First-principles data

Compound; Symmetry; System; Theory; Remark; E_surf [J/m^2]
α-WB; No. 141; (1 1 0) surface, slab thickness = 6.7 Å; SevenNet-0 (machine-learned potential); -; 2.22
Pb5Se3Te2; C2/m; (100) surface, 12.7 Å film; PET-MAD-S 1.6 (machine-learned potential); -; 0.33
corundum-type Ti2O3; No. 167; (0001) surface, slab thickness = 4.6 Å; RPBE; -; 0.90
CsCl-type CsBr; No. 221; (1 1 0) surface, slab thickness = 6.0 Å; DFT (PBEsol); -; 0.15
PdNiGaAl; P4mm; (110) surface, 4.2 Å film; DFT (PBEsol); -; 1.44
Ga2AlNP2; No. 156; (11-20) surface, slab thickness = 3.6 Å; DFT (PBEsol); -; 0.48
PbFCl-type LaOCl; -; (1 0 0) surface, slab thickness = 6.2 Å; WC; doubtful: it includes the strain energy of another functional's geometry; 0.88
WMoC; No. 14; (0 0 1) surface, slab thickness = 12.2 Å; DFT (PBE); -; 3.07